Calculated properties

Cl on O's site in amorphous InGaZnO4 (at an O site originally bonded to Ga at 1.86 Å, Zn at 1.97 Å, In at 2.21 Å) was studied in r2SCAN (remark: a learned potential made the glass; not checked against measurements; one site in one model; in a larger cell the conduction band may take its electrons; includes a lasting rearrangement of the glass), where its (+/-) transition level below the conduction band equals -0.76 eV.
a vacancy of N in free-standing monolayer h-BN was studied in r2SCAN+rVV10 (remark: the conduction band edge is a weakly bound state; such values missed their lab check), where its (+/0) donor level below the conduction band equals 3.17 eV and its (0/-) acceptor level below the conduction band equals 0.97 eV.
Within HSE06 (relaxed in HSE06), molecular O₂ trapped interstitially in an amorphous In/Ga/Zn oxide, In:Ga:Zn = 10:1:1 (site by a void, relaxed structure for q = 0: triplet O₂, zero metal coordination on each O) (remark: a learned potential made the glass; not checked against measurements, and a related check on crystals missed; one site in one model) is found to have a (0/-) acceptor level below the conduction band of 0.36 eV.